{"compound": "TiSi2", "space_group": "Fddd", "system": "antisite disorder, long-range order parameter 0.74, where 1 is ordered and 0 random", "method": "DFT-PBEsol", "shortest distance from Ti to the nearest Ti [Å]": 2.63, "shortest distance from Ti to the nearest Si [Å]": 2.42, "shortest distance from Si to the nearest Si [Å]": 2.34}